compound  symmetry  system  functional  change in total cell magnetization due to one vacancy [μB]
Li4MgZn11In20Te8Se36  C2  neutral Te vacancy  r2SCAN+rVV10  0.00
ordered Hg0.25Zn0.75P2  No. 7  neutral V_Zn defect  r²SCAN  0.00
Mg5Bi2Te2  No. 115  neutral V_Te defect  r2SCAN+rVV10  0.00
BiCuO3  No. 161  neutral V_O defect  r²SCAN  0.01
ordered Hg0.4Cd0.5Zn0.1Te0.2S0.8  No. 5  neutral V_Cd defect  r2SCAN+rVV10  0.00
Cs4Cd6S9  No. 1  neutral V_Cd defect  r2SCANh  0.00
TiFeCoAl  No. 216  neutral V_Fe defect  r²SCAN  0.00
RuMo2Te4  No. 2  neutral V_Mo defect  r2SCAN+rVV10  0.00